DFT results

| Crystal | Space group | Case | Theory | Remark | Result |
|---|---|---|---|---|---|
| Fe₃Pt | Pm3̄n, no. 223 | neutral iron antisite on the platinum site, 32-atom cell, Fe-rich | SevenNet-l3i5 (machine-learned potential) | - | ΔE_f 0.80 eV |
| CaRhBi2 | P4/nmm | - | HSE06 | - | DOS near E_F (about ±0.2 eV) 0.585 states/eV per atom |
| VPd₂NiGe₂ | P4̄m2, no. 115 | (001)-oriented surface, 13.3 Å film | HSE06 | doubtful: it includes the strain energy of another functional's geometry | specific surface energy 0.77 J m⁻² |
| Mg₁₂Sc | I4/mmm, no. 139 | - | HSEsol | - | DOS near E_F (about ±0.4 eV) 0.392 states/eV per atom |
| ScAlGe | Cmcm | (100) surface, 5.9 Å film | HSE06 | doubtful | DOS near E_F (about ±0.2 eV) 0.340 states/eV per atom |
| B-Ta₂O₅ | C2/c, no. 15 | (001)-oriented surface, 8.0 Å film | PBEsol | - | specific surface energy 1.63 J m⁻² |
| LaCo₄B₄ | P4₂/n, no. 86 | - | HSE06 | - | DOS near E_F (about ±0.4 eV) 0.279 states/eV per atom |
| Ta₂Te₃ | C2/m, no. 12 | ultrathin sheet, 1 layer | PBEsol | - | workfunction 4.51 eV |
| ordered Mo₀.₇₅W₀.₂₅Te₂ | Pm, no. 6 | - | HSE06+D3(BJ) | - | formation energy -0.27 eV per atom |
| La₄H₈BrCl₃ | Pm, no. 6 | - | HSE06+D3 | - | volume per atom 17.8 Å^3/atom |
| hexagonal Pt₂Si | - | germanium at the silicon position (site 1 of 2), 11.1% Ge | PBEsol | - | DOS near E_F (about ±0.4 eV) 0.194 states/eV per atom |
| PtNi₃GeSi₃ | R3, no. 146 | neutral germanium vacancy, 32-atom cell | r2SCAN | - | DOS near E_F (about ±0.4 eV) 0.327 states/eV per atom |